DFT results

crystal, space group, method, result
MgAlTiS4, Imma, DFT-r2SCAN, 3p orbital population per Al atom (occupied states) 1.7; 3d orbital population per Ti atom (occupied states) 2.6; centre of gravity of the occupied Ti 3d states with respect to the top of the valence band -2.65 eV; 3p orbital population per S atom (occupied states) 4.9; centre of gravity of the occupied S 3p states with respect to the top of the valence band -3.71 eV
ZrNi4Al3, R-3m, DFT-r2SCAN, unscreened plasma frequency 4.53 eV; root-mean-square Fermi velocity 4.17 ×10⁵ m/s; ρλ 11.0 ×10⁻¹⁶ Ω m²; plasma frequency along the direction where it is lowest 4.10 eV; maximum Drude plasma frequency 4.73 eV; product of bulk resistivity and mean free path (ρ0λ) along the optimal axis 10.6 ×10⁻¹⁶ Ω m²
LiBrO3, P2_1, r²SCAN+rVV10, magnitude of CQ(Br) 358 MHz; frequency of the uppermost Br NQR line 179 MHz
Ag2Ga3, P-3m1, DFT-r2SCAN, average volume of silver atoms by Bader partitioning 19.4 Å3; average volume of gallium atoms by Bader partitioning 18.3 Å3